Calculated properties

When the Re(0001)/Nb2C(01−11) (anti-CdI2 structure) interface is calculated with r2SCAN+rVV10, the ideal work of separation is 4.61 J m⁻², the work of adhesion (lesser of the work of separation and twice the metal surface energy) is 4.61 J m⁻², the contact angle is 64.0 deg and the interface spacing is 2.02 Å. We ran r2SCAN+rVV10 with HSE06 band edges on the cubic Cs(100)/cubic SrTiO3(100) contact (remark: this method failed a lab check: a barrier's change between two metals on one substrate) and found that its Schottky barrier height for electrons is 0.113 eV and its Schottky barrier height for holes is 3.22 eV.